DFT results

YIn(PO4)2 in I-4m2 by r2SCAN + spin-orbit coupling -> hole-band spin splitting 0.00 meV, spin splitting of the conduction band 0.00 meV
C₆H₁₀O₃ in P1̄, No. 2 by r2SCAN + spin-orbit coupling -> hole-band spin splitting 0.00 meV, valence-band linear Rashba/Dresselhaus spin-splitting coefficient 0.00 eV Å, spin splitting of the conduction band 0.00 meV, conduction-band spin-splitting constant α 0.00 eV Å